Task: estimate the HSE06 result for the hydrogen–calcium complex (Hᵢ–Ca_Hf) in monoclinic HfO₂ (No. 14) (net magnetization 1 μB (q = +2), 0 μB (q = +1)) (remark: the same atoms are lower as another defect; the host also self-traps holes; from an extrapolated curve; such barriers missed their lab check, and real ones can be far lower).
Answer: classical thermal barrier for hole capture from the 1D configuration-coordinate model, starting charge state +1 0.16 eV and Marcus barrier for hole capture in charge state +1 0.17 eV

Task: estimate the HSE06 result for Sc on Si's site in 3C-SiC (F-43m) (net spin 0 μB at charge +1 and 1 μB at charge 0) (remark: the spin is unsure; may be a broken-symmetry spin state; the carrier changes its orbital on the way; from an extrapolated curve; such barriers missed their lab check, and real ones can be far lower).
Answer: classical thermal barrier for hole capture from the 1D configuration-coordinate model, starting charge state 0 0.08 eV and Marcus barrier for hole capture in charge state 0 0.08 eV

Task: estimate the HSE06 result for the vacancy–sulfur complex (VGa–SO) in beta-Ga₂O₃ (No. 12) (Ga site with 4 O neighbours at a mean 1.84 Å and O site with 3 Ga neighbours at a mean 1.91 Å, magnetic moment 1 μ_B at q = -2 and 0 μ_B at q = -3) (remark: one charge is never the lowest (negative U); the host also self-traps holes; from an extrapolated curve; such barriers missed their lab check, and real ones can be far lower).
Answer: classical thermal barrier for hole capture from the 1D configuration-coordinate model, starting charge state -3 1.19 eV

Q: What does r2SCAN give for interstitial C in diamond cubic Si (Fd-3m) (net spin 1 μB at charge +1 and 0 μB at charge 0) (remark: such barriers missed their lab check, and real ones can be far lower)?
A: The classical barrier for electron capture at charge state +1 (configuration-coordinate diagram) is 1.01 eV, the electron capture barrier from Marcus theory (initial charge state +1) is 0.95 eV and the Marcus barrier for hole capture in charge state 0 is 0.01 eV.

Task: estimate the HSE06 result for a gold dopant on a zirconium site (AuZr) in baddeleyite (ZrO₂) (net magnetization 0 μB (q = -1), 1 μB (q = -2)) (remark: such barriers missed their lab check, and real ones can be far lower).
Answer: classical barrier for electron capture at charge state -1 (configuration-coordinate diagram) 0.09 eV and electron capture barrier from Marcus theory (initial charge state -1) 0.08 eV

Task: estimate the r2SCAN result for a carbon dopant on an oxygen site (CO) in HfZrO₄ (No. 7) (initial O site with Hf×2, Zr×2 at ⟨d⟩ = 2.19 Å, final O site after gaining an electron with Hf×2, Zr×2 at ⟨d⟩ = 2.19 Å, spin moment 0 μB at q = +4, 1 μB at q = +3, metastable configuration for q = +3) (remark: it has rearranged away from the named sites; the carrier changes its orbital on the way; the host also self-traps holes; such barriers missed their lab check, and real ones can be far lower).
Answer: classical thermal barrier for hole capture from the 1D configuration-coordinate model, starting charge state +3 1.59 eV

Task: estimate the HISS result for a carbon dopant on an oxygen site (CO) in corundum (Al₂O₃) (net magnetization 2 μB (q = 0), 1 μB (q = -1)) (remark: from an extrapolated curve; such barriers missed their lab check, and real ones can be far lower).
Answer: classical thermal barrier for hole capture from the 1D configuration-coordinate model, starting charge state -1 1.55 eV

Q: What does HSE06 give for the lithium–germanium complex (LiGa–GeGa) in wurtzite GaN (net magnetization 1 μB (q = 0), 0 μB (q = -1)) (remark: the carrier changes its orbital on the way; from an extrapolated curve; such barriers missed their lab check, and real ones can be far lower)?
A: The classical thermal barrier for hole capture from the 1D configuration-coordinate model, starting charge state -1 is 0.01 eV.

Task: estimate the DD-r²SCAN result for a mercury dopant on a titanium site (HgTi) in rutile TiO₂ (No. 136) (net magnetization 0 μB (q = +2), 1 μB (q = +1)) (remark: one charge is never the lowest (negative U); depends on the cell's size; the host also self-traps holes; from an extrapolated curve; such barriers missed their lab check, and real ones can be far lower).
Answer: classical thermal barrier for hole capture from the 1D configuration-coordinate model, starting charge state +1 0.00 eV

Q: What does HSE06 give for the vacancy–silicon complex (VN–SiAl) in 2H-AlN (net magnetization 0 μB (q = -2), 1 μB (q = -3)) (remark: one charge is never the lowest (negative U); one vibration describes it poorly; such barriers missed their lab check, and real ones can be far lower)?
A: The classical barrier for electron capture at charge state -2 (configuration-coordinate diagram) is 0.15 eV and the electron capture barrier from Marcus theory (initial charge state -2) is 0.09 eV.